When gaseous FeI(CO)4 (name: tetracarbonyliodoiron) is calculated with ωB97M-V//ωB97X-D3(BJ), the change in the cation's energy on relaxing from the neutral's geometry is -0.22 eV and the change in the anion's energy on relaxing from the neutral's geometry is -0.60 eV.

When an ordered monolayer of the phosphonic acid C12H24F3O3P (R-PO(OH)2 → RPO3H* + H*, R = 12,12,12-trifluorododecyl, H* on a surface anion) on clean Cu2O(111) surface (grafting density 3.23 molecules/nm², 1 per simulation cell) is calculated with rev-vdW-DF2 (remark: this kind of calculation missed its lab check; such tilts were far too large; a non-stoichiometric surface may be more stable; includes a rearrangement of the surface), the tilt of the tails from the surface normal is 51 degrees.

We ran GGA-PBEsol on the band of the bend of SiH bonded to two C and Si (the higher in wavenumber of 2 such; one mode per cell) at the reacting site after the step CH3(g) + H* → CH4(g) (at a surface Si atom) on H-covered 3C-SiC(001)-2×1 (1.5 nm² cell) (remark: the product may have lower forms; less sure, as it couples to atoms that were held) and found that its harmonic wavenumber is 709 cm-1.

We ran r2SCAN-D4//ωB97X-D3(BJ) on the gas-phase dissociative electron attachment e⁻ + WF6(PMe3) → WF6⁻ + PMe3 (remark: not checked against measurements) and found that its thermochemical threshold energy at 0 K is -2.00 eV.

We ran r2SCAN+rVV10 with HSE06 band edges on C_i in alpha-germanium selenide (dopant-favourable growth limit, μ_C − μ_C(elemental) = 0 eV) (remark: a lower state may be missing; not checked against measurements) and found that its formation energy with Fermi level at valence band top (charge +3) is 3.66 eV, its formation energy with Fermi level at valence band top (charge +2) is 3.10 eV, its formation energy with Fermi level at valence band top (charge +1) is 3.33 eV, its formation energy with Fermi level at valence band top (charge -1) is 4.17 eV, its formation energy with Fermi level at valence band top (charge -2) is 4.69 eV and its formation energy with Fermi level in mid gap is 3.34 eV.

We ran rev-vdW-DF2 on Cu lattice-matched in-plane to an Ni(110) substrate (remark: the same calculation in r2SCAN+rVV10 missed its lab check on wetting) and found that its energy per atom to add monolayer 1 from the unstrained bulk metal (negative if it wets) is -0.29 eV, its energy per atom to add monolayer 2 from the unstrained bulk metal is -0.03 eV, its energy per atom to add monolayer 3 from the unstrained bulk metal is -0.02 eV, its change in surface energy from the first monolayer, against the bulk metal is -0.54 J/m² and its binding energy per atom of the first monolayer against free atoms (positive if bound) is 3.89 eV.

When the 10-cation-layer free-standing (11-20) slab of hexagonal wurtzite AlN (P63mc) (HF coverage of 1 per 27 Å² on each side) is calculated with PBEsol on r2SCAN+rVV10 geometries (remark: not checked against measurements; sensitive to the arrangement of H), the magnitude of the difference between its faces' vacuum levels is 0.01 eV.

We ran LAK on r2SCAN geometries on an O atom (bonded to 2 Ga and 2 Zn; 2.63 Å from the defect) at an O vacancy holding one H (charge +1; as H on metal; the missing O was bonded to 1 In, 1 Ga and 2 Zn; nearest metals Ga at 1.9 Å, Zn at 2.0 Å, Zn at 2.4 Å, In at 2.8 Å and Zn at 3.6 Å) in amorphous oxide with a metal composition of In:Ga:Zn = 1:3:6 (remark: such values missed their lab check; a learned potential made the glass) and found that its quadrupole coupling C_Q of ¹⁷O is -2.91 MHz.

We ran r2SCAN+rVV10 on r2SCAN geometries on interstitially incorporated Sb in amorphous Si3N4 (charge q = +2, EF − E_VBM = Eg/2, mean of the per-cell minimum-energy sites) (remark: not checked against measurements; a learned potential made the glass; the guest binds to a flaw of the glass in some cells) and found that its solution energy (against bulk Sb) is 4.00 eV and its solution energy (against a free Sb atom) is 1.21 eV.

We ran PBEsol (partly with r2SCAN force constants) + T-matrix and Boltzmann transport on Al_i in c-boron phosphide (defect charge +3, concentration 1e20 cm⁻³, carrier-phonon scattering not included) (remark: the same calculation in r2SCAN missed its lab check on dopants that give free carriers; from a small supercell, whose images affect the defect strongly) and found that its reduction of the lattice thermal conductivity at 300 K is 51 % and its added thermal resistivity at 300 K is 2.1 m K/kW.

We ran rev-vdW-DF2 on rhodium acetylacetonate Rh(acac)3 on rhodium (111) precovered with oxygen at 5.1 atoms/nm² (1.57 nm² cell, acac: acetylacetonate) and found that its shortest bond from adsorbate C to surface Rh is 2.16 Å, its shortest bond from adsorbate O to surface Rh is 2.02 Å, its longest C-C bond length within the adsorbate is 1.52 Å, its longest Rh-O bond length within the adsorbate is 2.08 Å and its longest C-O bond length within the adsorbate is 1.40 Å.

When gaseous TaF5(CO)⁺ (doublet, rearranged, cation of: carbonylpentafluorotantalum) is calculated with ωB97X-D3(BJ), the shortest Ta-F distance is 1.819 Å and the Ta-C distance is 3.285 Å.

When a superlattice of alternating (001) layers of perovskite SrTiO3 and BaTiO3 (2 and 2 cation planes in turn, stress-free, space group Cm, pseudocubic axes a ≤ b, single domain at 0 K and fixed strain) is calculated with LDA (remark: the same calculation in r2SCAN+rVV10 missed its lab check; functionals disagree over twofold along one direction; the cell is polar, so this may be a frozen ferroelectric's response; its symmetry isn't settled; omits the quantum motion that keeps real SrTiO3 non-polar), the mean static permittivity is 203, the static permittivity normal to the layers is 174, the static permittivity along a is 218, the static permittivity along b is 218 and the static permittivity along c is 173.

When the reaction Al* + 3 F* + Al(CH3)3(g) → Al vacancy + AlF2(CH3)(g) + AlF(CH3)2(g) at a top Al atom (originally bonded to 4 F and 2 O) on AlOF in amorphous form (reconstructed surface, 1.39 nm² cell) is calculated with RPBE//r2SCAN+rVV10 (remark: r2SCAN+rVV10 missed its lab check on which materials etch; one site of one small amorphous model), the overall reaction energy per atom removed is 2.61 eV.

When a freestanding NW (wire axis ∥ [010], D = 0.57 nm) of PtSi (platinum silicide) in Pnma, orthorhombic (6 atoms per unit cell, composition Pt3Si3) is calculated with PBEsol on rescaled r2SCAN geometries (remark: not checked against measurements; run without spin, though it may be magnetic), the excess energy over the bulk crystal (0 K) is 1.162 eV/atom and the excess energy per nominal surface area (0 K) is 1.76 J/m².

When a free-standing (001) film of 8 cation layers cut from monoclinic (P21/c) ZrO2 (with 2 H2O taken up on each face per 27 Å² cell) is calculated with r2SCAN+rVV10 (remark: not checked against measurements; sensitive to the arrangement of H; the k-mesh can miss a band edge), the ionisation energy (mean of both faces) is 6.44 eV, the electron affinity (mean of both faces) is 2.25 eV and the theoretical band gap (counting any surface states) is 4.19 eV.